PBE0-D3(BJ) on r2SCAN+rVV10 geometries run on a-SiCN:H with 39 at.% H (modeled as Si36N22C28H54), reaction Si-N + NH3 → Si-NH2 + H-N of one molecule with one Si-N bond, for a single 1.77 Å bond selected for its low transition-state energy, attacked Si coordinated by 3 N and 1 C, leaving N by 3 Si at 118° and 122° to that bond (remark: not checked against measurements; the glass is a bond-switching model) finished: energy of the molecule beside the bond before it reacts (relative to the free gas and the empty glass) = -0.39 eV